Simulation summary

Formula & Case & Method & Remark & Ni 2p3/2 BE (vs. E_F, one-point calibration to experiment) [eV] \\
\hline
clean Ni(111) & surface Ni atom (bonded to 9 Ni, and to N of the adsorbate; 0.1 Å above the adsorbate-free surface's top heavy atom; one of 2 alike) beside the adsorbed product of the step N2H4 → NHNH2* + H* (N2H4 dissociates at a bond to H), coverage 1.20 × 10¹⁴ cm⁻² & RPBE ΔSCF on r²SCAN+rVV10 geometries & its calibration, in a metal, may not carry over; the product may have lower forms; about the mean of a spin-split line & 852.05 \\